Calculated properties

Formula & Case & Method & Remark & Result \\
\hline
α-cristobalite SiO2(101) with 4.9 single silanols per nm² & band of the O-H stretch of OH bonded to B (one mode per cell) at the reacting site before the step B-O-H* + HfCl4 → B-O-HfCl3* + HCl (earlier: BCl3 binds at O-H and loses Cl as HCl, then H2O replaces the grafted group's Cl with OH, releasing HCl (twice)), 1.6 nm² cell & r2SCAN+rVV10 & - & mean length of the stretching bonds 0.962 Å; Cartesian force constant between the bond's two atoms (along the bond) 49.1 eV/Å² \\
β-Si3N4(0001) with 6.0 NH2 and 6.0 NH per nm² & band of the Si-N stretch of NH2 bonded to Si (2 modes per cell) at the reacting site after the step N-H* + Si(nPr)Cl3 → N-Si(nPr)Cl2* + HCl, 1.5 nm² cell & PBEsol & the product may have lower forms & mean length of the stretching bonds 1.726 Å \\
bare amorphous InGaZnO4 & band of the antisymmetric C-H stretch of CH3 bonded to Al (2 modes per cell) at the reacting site after the step AlMe2* → AlMe* + Me* (earlier: AlMe3 monomer dissociates at its bond to Me), computational cell 1.2 nm² in area & rev-vdW-DF2 & one small patch, and a learned potential made the glass; the product may have lower forms & mean length of the stretching bonds 1.103 Å \\
hydroxylated α-Al2O3(0001) surface with 15.3 bridging OH groups per nm² & band of the antisymmetric Mo-F stretch of F bonded to Mo (mixed with the Mo-O stretch of OH bonded to Mo; the higher in wavenumber of 2 such; one mode per cell) at the reacting site after the step O-MoF5* + H2O → O-MoF4(OH)* + HF (earlier: MoF6 binds at O-H and loses F as HF), computational cell 1.4 nm² in area & PBEsol & the product may have lower forms & mean length of the stretching bonds 1.878 Å \\
O/Ru(0001) at θ = 1/4 ML, hcp hollow sites, (2×2) & band of the C-H stretch of CH3 bonded to C (the lower in wavenumber of 2 such; one mode per cell) at the reacting site after the step ZnEt2 → ZnEt* + Et*, computational cell 1.0 nm² in area & rev-vdW-DF2 & the product may have lower forms & mean length of the stretching bonds 1.138 Å \\
Si(110) slab with H atoms on the remaining surface sites & band of the Ge-Si stretch of SiH2 bonded to Cl and Ge (one mode per cell) at the reacting site before the step SiH2Cl* → SiH* + HCl(g) (at two bonded surface atoms (Ge-SiH2Cl and Ge-H)), computational cell 1.3 nm² in area & r2SCAN+rVV10 & - & mean length of the stretching bonds 2.390 Å; Cartesian force constant between the bond's two atoms (along the bond) 8.1 eV/Å² \\
bare AlN(10-10) & band of the symmetric N-C stretch of CH3 bonded to N (the higher in wavenumber of 2 such; 3 modes per cell) at the reacting site after the step Hf(NMe2)4 → Hf(NMe2)3* + NMe2*, computational cell 0.9 nm² in area & rev-vdW-DF2 & the product may have lower forms & mean length of the stretching bonds 1.462 Å \\
hydroxylated (-111)-oriented monoclinic HfO2 surface with 2.3 × 10¹⁴ terminal and 2.3 × 10¹⁴ bridging OH per cm² & band of the Hf-O stretch of O bonded to Hf and Si (mixed with the antisymmetric Hf-O stretch of O bonded to three Hf and Si; one mode per cell) at the reacting site after the step O-H* + Si2Cl6 → O-Si(SiCl3)Cl2* + HCl (SiCl3 = trichlorosilyl), computational cell 1.3 nm² in area & r2SCAN+rVV10 & the product may have lower forms & mean length of the stretching bonds 2.049 Å; Cartesian force constant between the bond's two atoms (along the bond) 9.8 eV/Å²; share of the named motion in the band 56 % \\
4H-SiC(0001) passivated with one OH group per surface silicon & band of the Si-O stretch of OH bonded to Si (the lower in wavenumber of 2 such; 11 modes per cell), computational cell 1.0 nm² in area & PBEsol & an idealized termination & mean length of the stretching bonds 1.665 Å \\
clean (100) face of germanium with p(2×2)-ordered buckled dimers & band of the Mo-Ge stretch of Ge bonded to three Ge and Mo (mixed with the motion of the slab's own bonds; one mode per cell) at the reacting site after the step MoO2Cl* → MoO2* + Cl* (earlier: MoO2Cl2 dissociates at its bond to Cl), computational cell 1.3 nm² in area & rev-vdW-DF2 & the product may have lower forms & mean length of the stretching bonds 2.447 Å \\